Computed values

DFT (PBEsol) run on B6ScW2 in P6/mmm (remark: without LO-TO splitting) finished: top optical phonon = 865 cm⁻¹